Calculated properties

Within MACE-MPA-0 (machine-learned potential), the point defect Hf_Zr in anatase-type ZrO2 (1 in 18) is found to have a ΔE_sub of -0.67 eV. Within PBEsol, the (100) surface of alpha-CdSO4 (space group Pmn21) (16.3 Å film) is found to have an IP of 7.65 eV. Within PET-OMAD-S+D3(BJ) (machine-learned potential), trigonal Sn2Ge2S7Se (space group P3m1, No. 156) is found to have a G_VRH of 26.43 GPa, a Hill-averaged Young's modulus of 66.69 GPa, a C11 of 138.0 GPa, a C12 of 45.87 GPa, a C13 of 22.56 GPa and a C33 of 41.93 GPa. Within r²SCAN+rVV10, the (11-20) facet of rhombohedral InGaZnO4 (space group R3m, No. 160) (6.7 Å film) is found to have an IP of 6.54 eV. Within r²SCAN+D3(BJ), the (0001) facet of lonsdaleite (C) (8.3 Å film, hydrogen-capped) is found to have a CBM depth below vacuum of 0.48 eV. Within PBE+D3(BJ), a 2D form of orthorhombic MgSn3O4 (space group Amm2, No. 38) (2 layers) is found to have an average nearest-neighbour interatomic distance of 2.106 Å, a vertical distance between the top and bottom atoms of 7.118 Å and a mean layer spacing of 4.676 Å. rhombohedral AgBiPCl (space group R3m, No. 160) was studied in r²SCAN+D3(BJ) (remark: doubtful), where its CBM effective mass equals 0.28 mₑ. The (11-20) facet of trigonal BeZn3S3Se (space group P3m1, No. 156) (7.5 Å film) was studied in HSE03, where its CBM depth below vacuum equals 2.85 eV.